Calculated properties

crystal; symmetry; case; method; remark; ⁹¹Zr isotropic hyperfine coupling constant [MHz]
ordered Hf0.5Zr0.5O2; Pc, #7; Mg–vacancy defect pair (Mg_Hf–V_O), polar orthorhombic phase, Hf and Zr in alternate (001) planes, charge -1, spin 1/2, on the O site with 2 Hf and 1 Zr at a mean 2.11 Å, about C1 symmetry, nucleus: Zr with 7 O at 2.04 to 2.28 Å, 3.54 Å from the atom with the most spin; r²SCAN on HSE06 geometries; "the isotropic part is numerically unsure by about 3 MHz; the isotropic part lacks core polarization; in a test radical the isotropic part was over 25% off the all-electron value"; -11.9
monoclinic zirconia; P2_1/c, #14; La–H defect pair (La_Zr–H_i), charge -1, spin 1/2, about C1 symmetry, nucleus: Zr with 7 O at 2.14 to 2.23 Å and 1 H at 2.37 Å, with the most spin; DD-PBE0 on HSE06 geometries; "hardly checked against measurements for such a metal; this charge is never the stable one; much of the isotropic part may be the PAW potential's error; the isotropic part is numerically unsure by about 3 MHz; the orbital term is left out, and may be large; the isotropic part lacks core polarization"; 65.8